compound & space group & method & result \\
\hline
Sr$_{4}$MgNb$_{3}$O$_{12}$ & Im$\bar{3}$m & DFT (r2SCAN) & mean Bader charge (Sr) 1.64 e; mean Bader charge (Mg) 1.76 e; mean Bader charge (Nb) 2.73 e; mean Bader charge (O) -1.38 e \\
La$_{4}$Rh$_{2}$In$_{5}$ & P2/m & DFT (r2SCAN) & mean Bader charge (La) 1.34 e; mean Bader charge (Rh) -1.30 e; mean Bader charge (In) -0.55 e \\
MnRh$_{6}$Cu & P4/mmm & DFT (r2SCAN) & electrons per atom (filled shells, Mn 3d) 5.5; band centre from the Fermi level (filled shells, Mn 3d) -2.99 eV; electrons per atom (filled shells, Rh 4d) 8.3; band centre from the Fermi level (filled shells, Rh 4d) -2.79 eV; electrons per atom (filled shells, Cu 3d) 9.7; band centre from the Fermi level (filled shells, Cu 3d) -2.68 eV \\
Fe$_{15}$GaGe$_{4}$ & P4/mmm & DFT (r2SCAN) & bulk modulus 164 GPa \\
MnPt$_{2}$O$_{6}$ & P$\bar{3}$1m & DFT (r2SCAN) & bulk modulus 224 GPa \\
Li(O$_{2}$)$_{4}$ & R$\bar{3}$m & r2SCAN+rVV10 & permittivity at 633 nm (ε1) 2.1; permittivity at 633 nm (ε2) 0.03 \\
Gd$_{2}$Al$_{3}$Ge$_{4}$ & Cmce & DFT (r2SCAN) & states at the Fermi level 0.27 per eV per atom \\
Y5Co5Ga & Cmcm & DFT (r2SCAN) & field gradient Vzz (Ga) 6.34 ×10²¹ V/m²; field gradient's asymmetry (Ga) 0.86; quadrupole coupling size (Ga) 26.2 MHz; highest NQR line (Ga) 14.6 MHz \\
LaNi$_{6}$Si$_{4}$ & P$\bar{6}$m2 & DFT (r2SCAN) & electrons per atom (filled shells, La 5d) 2.6; band centre from the Fermi level (filled shells, La 5d) -3.27 eV; electrons per atom (filled shells, La 4f) 0.2; band centre from the Fermi level (filled shells, La 4f) -2.30 eV; electrons per atom (filled shells, Ni 3d) 8.9; band centre from the Fermi level (filled shells, Ni 3d) -2.40 eV \\
PdPtSb$_{2}$ & P$\bar{3}$m1 & DFT (r2SCAN) & colour CIELAB (L*) 85; colour CIELAB (a*) -2; colour CIELAB (b*) 10; colour CIELAB (C*) 11 \\
SrCr$_{2}$O$_{7}$ & P4$_{2}$/nmc & DFT (r2SCAN) & nearest neighbours (Cr–O) 1.60 Å; nearest neighbours (Sr–O) 2.51 Å \\
Ti$_{2}$MnRh & Fm$\bar{3}$m & DFT (r2SCAN) & energy of formation -0.53 eV per atom \\
Ca$_{2}$CoIr$_{3}$Ga$_{4}$ & P$\bar{4}$m2 & DFT (r2SCAN) & log moment slope with log volume 1.65; hydrostatic bulk modulus 113 GPa \\
Ba4Ru3O10 & Cmce & hybrid DFT (HSE06) & computed band gap 1.59 eV \\
Sr$_{4}$AlSi$_{3}$ & Pmm2 & DFT (r2SCAN) & shear modulus 31.7 GPa; Young's modulus 76.1 GPa; Poisson ratio 0.20; density 3.29 g/cm³; hydrostatic bulk modulus 41.9 GPa; universal anisotropy index 0.17 \\
Mg$_{2}$Ru$_{5}$GeSi$_{2}$ & P4/mbm & DFT (r2SCAN) & states at the Fermi level 0.45 per eV per atom \\
K3Tl3CdF8 & R-3m & DFT (r2SCAN) & mean Bader basin volume (K) 19.4 Å³; mean Bader basin volume (Tl) 29.3 Å³; mean Bader basin volume (Cd) 14.4 Å³; mean Bader basin volume (F) 16.3 Å³ \\
TmTe$_{2}$ & P4/nmm & r2SCAN+rVV10 & unscreened plasma energy of free electrons 5.10 eV; least unscreened plasma energy over polarisations 0.28 eV; lowest plasmon 16.79 eV; sunlight absorbed by an opaque piece 52 %; daylight through a 10 nm film 62 %; width of hyperbolic range 1.26 eV \\
Zr$_{2}$Co$_{6}$C & Fm$\bar{3}$m & DFT (r2SCAN) & reflectance (450 nm) 59 %; reflectance (550 nm) 56 %; reflectance (633 nm) 57 %; reflectance (650 nm) 57 % \\
CaHf4Pd5 & P4/mmm & DFT (r2SCAN) & energy of formation -0.64 eV per atom \\
MgAuZn$_{2}$ & Pmmn & DFT (r2SCAN) & states at the Fermi level 0.20 per eV per atom \\
LiTlF$_{4}$ & I4$_{1}$/a & DFT (r2SCAN) & energy above hull 0.0 meV/atom; cohesive energy 3.62 eV/atom; density 6.76 g/cm³; formation energy with spin-orbit coupling -2.405 eV/atom \\
C$_{11}$H$_{15}$N$_{5}$OS$_{2}$ & P$\bar{1}$ & r2SCAN+rVV10 & energy of formation -0.06 eV per atom \\
RaGeN$_{2}$ & Cmce & hybrid DFT (HSE06) & computed least direct gap 3.11 eV; computed band gap with spin-orbit coupling 3.07 eV; computed least direct gap with spin-orbit coupling 3.12 eV \\
Zr4AgAuC2 & Amm2 & DFT (r2SCAN) & energy of formation -0.71 eV per atom \\
Zn$_{2}$Fe$_{7}$O$_{12}$ & I4$_{1}$/amd & r2SCAN+U & bulk modulus 182 GPa \\
La3Ag2In7 & R-3m & DFT (r2SCAN) & permittivity at 633 nm (ε1) -3.1; permittivity at 633 nm (ε2) 28 \\
NbTeS4 & P-1 & r2SCAN+rVV10 shifted to the HSE06 gap & refractive index at long wavelengths 3.28; electronic permittivity 10.7; refractive index at 589 nm 2.89; birefringence at long wavelengths 1.059; birefringence at 589 nm 0.818; onset of direct absorption at 1 per μm 1.24 eV \\
C$_{4}$H$_{8}$AgNO$_{4}$S$_{2}$ & P2$_{1}$/c & r2SCAN+rVV10 & electron mass (at 23° from the normal to the bc plane) 16 m_e; electron mass (along b) 23 m_e \\
FeV2Se4 & Cm & DFT (r2SCAN) & hole mass (at 12° from [10−1]) 1.1 m_e; hole mass (along b) 2.1 m_e; hole mass (at 30° from [101]) 2.7 m_e \\
La6Ga11NbO28 & C2 & DFT (r2SCAN) & hole mass (along b) 5.6 m_e; hole mass (at 5° from a) 15 m_e; hole mass (at 5° from the normal to the ab plane) 34 m_e \\
HoMnGe & Pnma & DFT (r2SCAN) & plasma frequency 1.94 eV; rms Fermi velocity 1.81 ×10⁵ m/s; resistivity times mean free path 25.2 ×10⁻¹⁶ Ω m²; lowest plasma frequency 1.79 eV; highest plasma frequency 2.14 eV; resistivity times mean free path along best axis 20.2 ×10⁻¹⁶ Ω m² \\